Calculated properties

According to rev-vdW-DF2, a 3-atom Mo cluster on α-cristobalite SiO2(101) with 4.9 single silanols per nm² (lowest form found, unreacted with the surface) (remark: the same calculation in r2SCAN+rVV10 missed its lab check; rests on an intact structure that is metastable against reacting with the surface; the flat form isn't level) has a per-atom dissociation energy of the supported cluster into isolated adatoms of 2.58 eV, an energy per atom relative to the bulk metal of 3.84 eV and an Eb/n relative to isolated gas-phase atoms (positive = bound) of 2.92 eV.
At the r²SCAN+rVV10 level, a 3-atom W cluster adsorbed on H-passivated Si(100)-2×1, one H bonded to every dimer atom (most stable structure found, including reactions with the surface) (remark: this method missed its lab check; an atom lies within the surface; includes the cost of raising sunken adatoms to the surface; it reacts with the surface, and a lower structure may well be missing) shows a per-atom dissociation energy of the supported cluster into isolated adatoms of 1.77 eV.
At the PBEsol level, a 2-atom Ta cluster on θ-TaN(0001), with a full layer of NH in the places of the next N (lowest form found, including any reaction with the surface) (remark: the same calculation in r2SCAN+rVV10 missed its lab check; it reacts with the surface, and a lower structure may well be missing; an idealized termination) shows a per-atom dissociation energy of the supported cluster into isolated adatoms of 0.36 eV, an energy per atom relative to the bulk metal of -0.38 eV and an Eb/n relative to isolated gas-phase atoms (positive = bound) of 9.32 eV.
At the r²SCAN+rVV10 level, Co cluster with 2 atoms on Ru(0001) (putative global minimum, unreacted with the surface) (remark: this method missed its lab check) shows a per-atom dissociation energy of the supported cluster into isolated adatoms of 0.10 eV, an E_(N−1) + E1 − EN (adsorbed clusters and isolated adatom) of 0.20 eV and an Eb/n relative to isolated gas-phase atoms (positive = bound) of 4.13 eV.
According to PBEsol, Ta_2 on TiN(111) with the next N plane completely substituted by NH groups (most stable structure found, including reactions with the surface) (remark: the same calculation in r2SCAN+rVV10 missed its lab check; it reacts with the surface, and a lower structure may well be missing; an idealized termination) has a per-atom dissociation energy of the supported cluster into isolated adatoms of -0.29 eV, an energy per atom relative to the bulk metal of 0.41 eV and an Eb/n relative to isolated gas-phase atoms (positive = bound) of 8.52 eV.
According to r²SCAN+rVV10, Ir_3 on Mo(110)-(2×1)-O (0.5 ML, threefold hollow sites) (most stable structure found, including reactions with the surface) (remark: this method missed its lab check; may include a change of the surface itself; it reacts with the surface, and a lower structure may well be missing) has a per-atom dissociation energy of the supported cluster into isolated adatoms of 1.01 eV, an energy per atom relative to the bulk metal of 0.76 eV and an Eb/n relative to isolated gas-phase atoms (positive = bound) of 6.82 eV.
At the PBEsol level, Mo cluster with 5 atoms on Ir(111) (putative global minimum, unreacted with the surface) (remark: the same calculation in r2SCAN+rVV10 missed its lab check) shows a per-atom dissociation energy of the supported cluster into isolated adatoms of 0.43 eV, an energy per atom relative to the bulk metal of 0.85 eV, an Eb/n relative to isolated gas-phase atoms (positive = bound) of 6.27 eV and an energy to split into supported clusters of 3 and 2 atoms of 1.04 eV.
According to r²SCAN+rVV10, a 4-atom Sn cluster on bare MgO(100) (lowest form found, unreacted with the surface) (remark: this method missed its lab check; the flat form isn't level) has a per-atom dissociation energy of the supported cluster into isolated adatoms of 1.24 eV, an E_(N−1) + E1 − EN (adsorbed clusters and isolated adatom) of 2.12 eV, an Eb/n relative to isolated gas-phase atoms (positive = bound) of 2.76 eV and an energy to split into supported clusters of 2 and 2 atoms of 1.66 eV.
According to r²SCAN+rVV10, Ru cluster with 3 atoms on Cu(111) (putative global minimum, unreacted with the surface) (remark: this method missed its lab check) has a per-atom dissociation energy of the supported cluster into isolated adatoms of 1.06 eV, an E_(N−1) + E1 − EN (adsorbed clusters and isolated adatom) of 1.83 eV, an energy per atom relative to the bulk metal of 2.15 eV and an Eb/n relative to isolated gas-phase atoms (positive = bound) of 4.52 eV.
According to HSE06+D3(BJ)//r²SCAN+rVV10, a 4-atom Cu cluster on bare hexagonal La2O3(0001) (putative global minimum, unreacted with the surface) (remark: the same calculation in r2SCAN+rVV10 missed its lab check) has a per-atom dissociation energy of the supported cluster into isolated adatoms of 1.10 eV, an Eb/n relative to isolated gas-phase atoms (positive = bound) of 2.21 eV and an energy to split into supported clusters of 2 and 2 atoms of 1.31 eV.
At the r²SCAN+rVV10 level, Al_3 cluster supported on a MoS₂ monolayer (putative global minimum, unreacted with the surface) (remark: this method missed its lab check) shows a per-atom dissociation energy of the supported cluster into isolated adatoms of 0.41 eV, an E_(N−1) + E1 − EN (adsorbed clusters and isolated adatom) of 0.86 eV, an energy per atom relative to the bulk metal of 1.80 eV and an Eb/n relative to isolated gas-phase atoms (positive = bound) of 1.94 eV.
At the rev-vdW-DF2 level, a 4-atom Mo cluster on bare β-Si₃N₄(0001) (putative global minimum, unreacted with the surface) (remark: the same calculation in r2SCAN+rVV10 missed its lab check; an atom lies within the surface; the surface is metastable, as it has a lower form) shows a per-atom dissociation energy of the supported cluster into isolated adatoms of 0.14 eV, an E_(N−1) + E1 − EN (adsorbed clusters and isolated adatom) of -0.08 eV, an energy per atom relative to the bulk metal of 0.92 eV, an Eb/n relative to isolated gas-phase atoms (positive = bound) of 5.84 eV and an energy to split into supported clusters of 2 and 2 atoms of -1.23 eV.
According to r²SCAN+rVV10, Au_2 on clean α-Al₂O₃(0001) (putative global minimum, unreacted with the surface) (remark: this method missed its lab check; the flat form isn't level) has a per-atom dissociation energy of the supported cluster into isolated adatoms of 1.07 eV, an E_(N−1) + E1 − EN (adsorbed clusters and isolated adatom) of 2.14 eV, an energy per atom relative to the bulk metal of 1.52 eV and an Eb/n relative to isolated gas-phase atoms (positive = bound) of 2.30 eV.
At the r²SCAN+rVV10 level, Cu_2 cluster on the clean RuO₂(110) surface (putative global minimum, unreacted with the surface) (remark: this method missed its lab check; the slab's magnetism may be an artefact) shows a per-atom dissociation energy of the supported cluster into isolated adatoms of 0.76 eV, an E_(N−1) + E1 − EN (adsorbed clusters and isolated adatom) of 1.52 eV, an energy per atom relative to the bulk metal of 0.92 eV and an Eb/n relative to isolated gas-phase atoms (positive = bound) of 3.22 eV.
At the r²SCAN+rVV10 level, an adsorbed palladium cluster of 2 atoms on graphene (putative global minimum, unreacted with the surface) (remark: this method missed its lab check) shows a per-atom dissociation energy of the supported cluster into isolated adatoms of 0.30 eV, an E_(N−1) + E1 − EN (adsorbed clusters and isolated adatom) of 0.60 eV and an Eb/n relative to isolated gas-phase atoms (positive = bound) of 1.82 eV.
According to RPBE, a 4-atom W cluster on bare WC(0001), ending in W (putative global minimum, unreacted with the surface) (remark: the same calculation in r2SCAN+rVV10 missed its lab check) has a per-atom dissociation energy of the supported cluster into isolated adatoms of 0.65 eV, an E_(N−1) + E1 − EN (adsorbed clusters and isolated adatom) of 1.55 eV, an energy per atom relative to the bulk metal of 1.35 eV, an Eb/n relative to isolated gas-phase atoms (positive = bound) of 6.30 eV and an energy to split into supported clusters of 2 and 2 atoms of 1.81 eV.
At the PBEsol level, a 5-atom Rh cluster on Ti(0001) (lowest form found, unreacted with the surface) (remark: the same calculation in r2SCAN+rVV10 missed its lab check; includes a change of the slab's own moment; a larger cell may hold a lower, longer shape; the program warned about an electronic state; the slab's magnetism may be an artefact) shows a per-atom dissociation energy of the supported cluster into isolated adatoms of -0.05 eV and an E_(N−1) + E1 − EN (adsorbed clusters and isolated adatom) of -0.09 eV.
According to PBEsol, a 2-atom Mo cluster on chlorinated monoclinic HfO2(-111), with 2.3 terminal Cl and 6.9 bridging Cl per nm² (lowest form found, including any reaction with the surface) (remark: the same calculation in r2SCAN+rVV10 missed its lab check; may include a change of the surface itself; it reacts with the surface, and a lower structure may well be missing) has a per-atom dissociation energy of the supported cluster into isolated adatoms of 1.33 eV, an energy per atom relative to the bulk metal of 2.94 eV and an Eb/n relative to isolated gas-phase atoms (positive = bound) of 4.17 eV.
At the rev-vdW-DF2 level, Cu_6 cluster supported on a MoTe₂ monolayer (putative global minimum, unreacted with the surface) (remark: the same calculation in r2SCAN+rVV10 missed its lab check) shows a per-atom dissociation energy of the supported cluster into isolated adatoms of 0.97 eV, an E_(N−1) + E1 − EN (adsorbed clusters and isolated adatom) of 1.73 eV, an energy per atom relative to the bulk metal of 1.28 eV, an Eb/n relative to isolated gas-phase atoms (positive = bound) of 2.32 eV, an energy to split into supported clusters of 4 and 2 atoms of 2.15 eV and an energy to split into supported clusters of 3 and 3 atoms of 2.31 eV.
According to rev-vdW-DF2, Co_4 cluster on the clean GaN(101̄0) surface (putative global minimum, unreacted with the surface) (remark: the same calculation in r2SCAN+rVV10 missed its lab check; the flat form isn't level) has a per-atom dissociation energy of the supported cluster into isolated adatoms of 1.08 eV, an E_(N−1) + E1 − EN (adsorbed clusters and isolated adatom) of 1.15 eV, an energy per atom relative to the bulk metal of 1.54 eV, an Eb/n relative to isolated gas-phase atoms (positive = bound) of 3.63 eV and an energy to split into supported clusters of 2 and 2 atoms of 0.55 eV.
At the PBEsol level, Ir_5 cluster supported on a WSe₂ monolayer (putative global minimum, unreacted with the surface) (remark: the same calculation in r2SCAN+rVV10 missed its lab check) shows a per-atom dissociation energy of the supported cluster into isolated adatoms of 1.75 eV, an E_(N−1) + E1 − EN (adsorbed clusters and isolated adatom) of 3.23 eV, an energy per atom relative to the bulk metal of 3.17 eV and an Eb/n relative to isolated gas-phase atoms (positive = bound) of 5.21 eV.
According to r²SCAN+rVV10, a 3-atom Mo cluster on Pt(111) (lowest form found, unreacted with the surface) (remark: this method missed its lab check; the program warned about an electronic state) has a per-atom dissociation energy of the supported cluster into isolated adatoms of 0.44 eV, an E_(N−1) + E1 − EN (adsorbed clusters and isolated adatom) of 1.04 eV, an energy per atom relative to the bulk metal of 1.04 eV and an Eb/n relative to isolated gas-phase atoms (positive = bound) of 4.94 eV.
According to r²SCAN+rVV10, Sb_4 on one layer of hexagonal BN (h-BN) (putative global minimum, unreacted with the surface) (remark: this method missed its lab check) has a per-atom dissociation energy of the supported cluster into isolated adatoms of 2.22 eV, an E_(N−1) + E1 − EN (adsorbed clusters and isolated adatom) of 3.71 eV, an Eb/n relative to isolated gas-phase atoms (positive = bound) of 2.39 eV and an energy to split into supported clusters of 2 and 2 atoms of 3.25 eV.